antipolar o-ZrO₂ (Pbca) with 6.25% of cation sites occupied by Lu and 6.25% by Ta, 0 GPa, Zr₂₈Lu₂Ta₂O₆₄ quasirandom supercell, single configuration by r²SCAN (remark: not checked against measurements) → E − E_Pca2_1 -10.3 meV per formula unit
m-ZrO₂ (P21/c), fully relaxed cell by PBEsol (remark: not checked against measurements) → E − E_Pca2_1 -52.7 meV per formula unit
Ge-doped t-ZrO₂ (P42/nmc, 6.25% Ge on cation sites), 0 GPa, Zr₃₀Ge₂O₆₄ quasirandom supercell, single configuration by LDA (remark: the same calculation in r2SCAN+rVV10 missed its lab check) → E − E_Pca2_1 -33.2 meV per formula unit
tetragonal (P42/nmc) Hf0.5Zr0.5O2 with Sc on 12.5% of the cation sites and Ta on 12.5% of the cation sites, stress-free, one quasi-random Hf12Zr12Sc4Ta4O64 cell by r²SCAN (remark: the same calculation in r2SCAN+rVV10 missed its lab check; the tetragonal cell has distorted in this method) → E − E_Pca2_1 45.6 meV per formula unit
non-polar orthorhombic (Pbcn) Hf0.5Zr0.5O2 with Ta on 6.25% of the cation sites and N on 3.12% of the anion sites, stress-free, one quasi-random Hf15Zr15Ta2O62N2 cell by r²SCAN (remark: not checked against measurements) → E − E_Pca2_1 33.8 meV per formula unit
monoclinic HfO₂ (P21/c) with Y on 6.25% of its metal sites, 1.56% of its O sites vacant as charge compensation and an extra 3.12% vacant without it, 0 GPa, Hf₃₀Y₂O₆₁ quasirandom supercell, single configuration by HSE06 on r2SCAN+rVV10 geometries (remark: not checked against measurements; an electronic state is unsure) → E − E_Pca2_1 -47.8 meV per formula unit
Al,F-codoped monoclinic HfO₂ (P21/c) with Al on 12.5% of cation sites and F on 6.25% of anion sites, 0 GPa, Hf₂₈Al₄O₆₀F₄ quasirandom supercell, single configuration by LDA (remark: not checked against measurements; a more distorted form of the stress-free polar phase is lower) → E − E_Pca2_1 -58.3 meV per formula unit
cation–anion co-doped tetragonal ZrO₂ (P42/nmc) with Al on 6.25% of cation sites and F on 3.12% of anion sites, 0 GPa, Zr₃₀Al₂O₆₂F₂ quasirandom supercell, single configuration by HSE06 on r2SCAN+rVV10 geometries (remark: the same calculation in r2SCAN+rVV10 missed its lab check) → E − E_Pca2_1 7.1 meV per formula unit
tetragonal (P42/nmc) HfO2 with Lu on 12.5% of the cation sites and compensating vacancies on 3.12% of the O sites, stress-free, one quasi-random Hf28Lu4O62 cell by PBEsol (remark: the same calculation in r2SCAN+rVV10 missed its lab check) → E − E_Pca2_1 4.0 meV per formula unit
tetragonal P42/nmc HfO₂ with Nd substituting 18.8% of the cation sites and charge-compensating vacancies on 4.69% of the O sites, 0 GPa, Hf₂₆Nd₆O₆₁ quasirandom supercell, single configuration by r2SCAN+rVV10 (remark: this method missed its lab check; the polar phase is strongly distorted; the tetragonal cell is distorted, and is tetragonal only on average; nearer to cubic than to tetragonal) → E − E_Pca2_1 -80.5 meV per formula unit
antipolar o-ZrO₂ (Pbca) with 3.12% of cation sites occupied by Ca and 6.25% by Ta, 0 GPa, Zr₂₉Ta₂CaO₆₄ quasirandom supercell, single configuration by HSE06 on r2SCAN+rVV10 geometries (remark: not checked against measurements) → E − E_Pca2_1 -7.8 meV per formula unit
Te-doped antipolar orthorhombic Pbca Hf₀.₅Zr₀.₅O₂ with 6.25% of the cation sites occupied by Te, 0 GPa, Hf₁₅Zr₁₅Te₂O₆₄ quasirandom supercell, single configuration by PBEsol (remark: not checked against measurements) → E − E_Pca2_1 -5.6 meV per formula unit
antipolar orthorhombic (Pbca) Hf0.5Zr0.5O2 with La on 6.25% of the cation sites and compensating vacancies on 1.56% of the O sites, stress-free, one quasi-random Hf15Zr15La2O63 cell by HSE06 on r2SCAN+rVV10 geometries (remark: not checked against measurements) → E − E_Pca2_1 -3.3 meV per formula unit
ZrO₂ (monoclinic, P21/c) with an overall Y cation-site occupancy of 6.25%, a compensating O-site vacancy fraction of 1.56% and dopants filling in sequence consecutive cation planes parallel to the polar phase's ac plane, Zr₃₀Y₂O₆₃ cell at its equilibrium lattice parameters by LDA (remark: not checked against measurements) → E − E_Pca2_1 -32.3 meV per formula unit
antipolar orthorhombic Pbca HfO₂ with a gadolinium cation fraction of 12.5% and a compensating oxygen-vacancy concentration of 3.12% of O sites, 0 GPa, Hf₂₈Gd₄O₆₂ quasirandom supercell, single configuration by r2SCAN+rVV10 (remark: not checked against measurements) → E − E_Pca2_1 -4.1 meV per formula unit
tetragonal P42/nmc ZrO₂ with Co substituting 9.38% of the cation sites and charge-compensating vacancies on 4.69% of the O sites, 0 GPa, Zr₂₉Co₃O₆₁ quasirandom supercell, single configuration by LDA (remark: the same calculation in r2SCAN+rVV10 missed its lab check) → E − E_Pca2_1 -54.1 meV per formula unit
Zr-doped t-HfO₂ (P42/nmc, 75% Zr on cation sites), 0 GPa, Zr₂₄Hf₈O₆₄ quasirandom supercell, single configuration by LDA (remark: the same calculation in r2SCAN+rVV10 missed its lab check) → E − E_Pca2_1 24.6 meV per formula unit
HfO₂:La,Ta (6.25 and 6.25 cat%, respectively) in the monoclinic P21/c phase, 0 GPa, Hf₂₈La₂Ta₂O₆₄ quasirandom supercell, single configuration by HSE06 on r2SCAN+rVV10 geometries (remark: not checked against measurements) → E − E_Pca2_1 -49.3 meV per formula unit
Ga,F-codoped monoclinic Hf₀.₅Zr₀.₅O₂ (P21/c) with Ga on 3.12% of cation sites and F on 1.56% of anion sites, 0 GPa, Zr₁₆Hf₁₅GaO₆₃F quasirandom supercell, single configuration by r2SCAN+rVV10 (remark: not checked against measurements) → E − E_Pca2_1 -38.2 meV per formula unit
V,N-codoped monoclinic HfO₂ (P21/c) with V on 6.25% of cation sites and N on 3.12% of anion sites, 0 GPa, Hf₃₀V₂O₆₂N₂ quasirandom supercell, single configuration by LDA (remark: not checked against measurements) → E − E_Pca2_1 -54.6 meV per formula unit
tetragonal P42/nmc HfO₂ with Yb substituting 18.8% of the cation sites and charge-compensating vacancies on 4.69% of the O sites, 0 GPa, Hf₂₆Yb₆O₆₁ quasirandom supercell, single configuration by r²SCAN (remark: the same calculation in r2SCAN+rVV10 missed its lab check; the polar phase is strongly distorted; a more distorted form of the stress-free polar phase is lower; the tetragonal cell is distorted, and is tetragonal only on average; nearer to cubic than to tetragonal) → E − E_Pca2_1 -33.9 meV per formula unit
antipolar ZrO₂ (orthorhombic, Pbca, No. 61) with cation-site occupancies of 6.25% Al and 6.25% Y and a compensating O-site vacancy fraction of 3.12%, 0 GPa, Zr₂₈Al₂Y₂O₆₂ quasirandom supercell, single configuration by r²SCAN (remark: not checked against measurements; a more distorted form of the stress-free polar phase is lower) → E − E_Pca2_1 -13.2 meV per formula unit
tetragonal P42/nmc ZrO₂ with Ni substituting 9.38% of the cation sites and charge-compensating vacancies on 4.69% of the O sites, 0 GPa, Zr₂₉Ni₃O₆₁ quasirandom supercell, single configuration by PBEsol (remark: the same calculation in r2SCAN+rVV10 missed its lab check) → E − E_Pca2_1 -35.8 meV per formula unit
lanthanum and gallium co-doped monoclinic ZrO₂ (P21/c) on 3.12% and 3.12% of cation sites respectively, with 1.56% of O sites vacant for charge compensation, 0 GPa, Zr₃₀LaGaO₆₃ quasirandom supercell, single configuration by r2SCAN+rVV10 (remark: not checked against measurements) → E − E_Pca2_1 -16.3 meV per formula unit
monoclinic (P21/c) HfO2 with Gd on 12.5% of the cation sites, Ge on 6.25% of the cation sites and compensating vacancies on 3.12% of the O sites, stress-free, one quasi-random Hf26Gd4Ge2O62 cell by r2SCAN+rVV10 (remark: not checked against measurements; a more distorted form of the stress-free monoclinic phase is lower) → E − E_Pca2_1 1.6 meV per formula unit
HfO₂:Al,Ta (6.25 and 6.25 cat%, respectively) in the monoclinic P21/c phase, 0 GPa, Hf₂₈Al₂Ta₂O₆₄ quasirandom supercell, single configuration by LDA (remark: not checked against measurements) → E − E_Pca2_1 -51.8 meV per formula unit
tetragonal ZrO₂ (P42/nmc) whose cation sites are 6.25% Al and 6.25% Gd and whose O sites are 3.12% vacant for charge compensation, 0 GPa, Zr₂₈Al₂Gd₂O₆₂ quasirandom supercell, single configuration by HSE06 on r2SCAN+rVV10 geometries (remark: the same calculation in r2SCAN+rVV10 missed its lab check; a more distorted form of the stress-free polar phase is lower) → E − E_Pca2_1 -53.5 meV per formula unit
antipolar o-Hf₀.₅Zr₀.₅O₂ (Pbca) with 3.12% of cation sites occupied by Ga and 3.12% by Ta, 0 GPa, Hf₁₅Zr₁₅GaTaO₆₄ quasirandom supercell, single configuration by PBEsol (remark: not checked against measurements) → E − E_Pca2_1 -10.1 meV per formula unit
monoclinic (P21/c) Hf0.5Zr0.5O2 with Y on 6.25% of the cation sites, Ga on 6.25% of the cation sites and compensating vacancies on 3.12% of the O sites, stress-free, one quasi-random Hf14Zr14Y2Ga2O62 cell by r²SCAN (remark: not checked against measurements) → E − E_Pca2_1 -36.3 meV per formula unit
monoclinic Y:ZrO₂ (space group P21/c) with 12.5% Y on the cation sublattice, 3.12% compensating vacancies on the O sublattice and sequential dopant filling of adjacent cation layers perpendicular to the polar phase's c axis, Zr₂₈Y₄O₆₂ cell at its equilibrium lattice parameters by HSE06 on r2SCAN+rVV10 geometries (remark: not checked against measurements; the polar phase is strongly distorted) → E − E_Pca2_1 -33.6 meV per formula unit
antipolar orthorhombic (Pbca) Hf0.5Zr0.5O2 with La on 12.5% of the cation sites and F on 6.25% of the anion sites, stress-free, one quasi-random Hf14Zr14La4O60F4 cell by HSE06 on r2SCAN+rVV10 geometries (remark: not checked against measurements) → E − E_Pca2_1 0.9 meV per formula unit
tetragonal (P42/nmc) ZrO2 with N on 3.12% of the anion sites and compensating vacancies on 1.56% of the O sites, stress-free, Zr32O61N2 cell by LDA (remark: the same calculation in r2SCAN+rVV10 missed its lab check) → E − E_Pca2_1 -6.0 meV per formula unit